Computed values

## Ru [P6₃/mmc, hexagonal], randomly distributed B interstitials, 6.2 defects per 100 lattice sites, static lattice, directionally averaged
LDA + Kubo-Greenwood on PBEsol geometries results
remark: not checked against measurements
residual resistivity: 17.8 μΩ cm
residual resistivity per defect concentration: 2.8 μΩ cm per % of sites

## non-crystalline ZrSi₂, melt-quenched, static structure
LDA + Kubo-Greenwood on PBEsol geometries results
remark: the same calculation in r2SCAN missed its lab check on glasses; such Si-rich glasses come out far too low; a learned potential made the glass
residual resistivity: 156 μΩ cm

## Al₃V [I4/mmm, tetragonal], anti-site disordering, D022 phase, LRO parameter η = 0.75, with 1 fully ordered and 0 fully disordered, no thermal vibrations, isotropic average
LDA + Kubo-Greenwood on PBEsol geometries results
remark: not checked against measurements; unreliable and perhaps mostly an artifact, as the method gives even the perfect crystal a sizable resistivity; the host has few or slow carriers, so it may be off severalfold; run without spin, though such a defect may be magnetic
residual resistivity: 250 μΩ cm

## Re₂Al [I4/mmm, tetragonal], Re lattice sites left vacant at random, mean over directions with stationary atoms, defect-to-lattice-site ratio 6.2:100, or 9% of the rhenium positions
LDA + Kubo-Greenwood on PBEsol geometries results
remark: not checked against measurements
residual resistivity: 145 μΩ cm
residual resistivity per defect concentration: 23 μΩ cm per % of sites